Computed values

Task: estimate the r2SCAN+rVV10 result for Ta₂Nb₂S₇Se in P3m1.
Answer: mass density 5.937 g/cm^3, average nearest-neighbor distance ⟨d_NN⟩ 2.482 Å, a 3.387 Å, c-axis lattice parameter 23.96 Å and average of the 6 shortest interatomic distances from the Nb site 2.479 Å

Task: estimate the hybrid DFT (HSE06) result for RhPt in P4/nmm.
Answer: average DOS within approximately ±0.2 eV of the Fermi level 0.978 states/eV per atom and ⟨v_F⟩ 5.054 10⁵ m/s

Task: estimate the SG4 result for NbCu₃ in P4/mmm.
Answer: volume 13 Å³ per atom

Q: What does DFT (PBEsol) give for CsRbKAt₃ in C2/m?
A: The computed energy gap is 3.0 eV.

Q: What does rVV10 give for W4S5Se3 in P3m1 (at 1 GPa) (remark: without LO-TO splitting)?
A: The highest-frequency Γ mode without LO–TO splitting is 413 cm^-1.

Q: What does hybrid DFT (HSE06) give for OsHCl₆ in C2/m (at 2 gigapascals)?
A: The computed energy gap is 1.7 eV.

Task: estimate the DFT (r2SCAN) result for Ca2Ir2ZnSi in P4mm.
Answer: formation energy -0.7 eV/atom

Task: estimate the HSE12s+SOC result for Ti₃TaNb₂W₃Al₃ in Cmm2.
Answer: volume 16 Å³ per atom